First-principles data

N$_{4}$Sm$_{2}$U [Pbam] was studied in DFT-r2SCAN (remark: 4f levels left out), where its ΔE$_{f}$ with SOC equals -1.799 eV atom⁻¹.

Within DFT-r2SCAN, BaNpO$_{6}$Tb [P$\bar{3}$1c] (remark: 4f levels left out) is found to have a ΔE$_{f}$ with SOC of -3.227 eV atom⁻¹.

Within DFT-r2SCAN, N$_{4}$Na$_{2}$PuU [P2/m] is found to have a ΔE$_{f}$ with SOC of -1.218 eV atom⁻¹.

K$_{3}$NpS$_{8}$Sm$_{3}$ [R$\bar{3}$m] was studied in r²SCAN+rVV10 (remark: 4f levels left out), where its ΔE$_{f}$ with SOC equals -2.095 eV atom⁻¹.

Within DFT-r2SCAN, CePt2Ge2 [P4/nmm] is found to have a ΔE$_{f}$ with SOC of -0.977 eV atom⁻¹ and a D(E$_{F}$) with spin-orbit interaction of 0.58 per eV per atom.

Within DFT-r2SCAN, N$_{2}$PaSeTm [I4mm] (remark: 4f levels left out) is found to have a ΔE$_{f}$ with SOC of -2.072 eV atom⁻¹.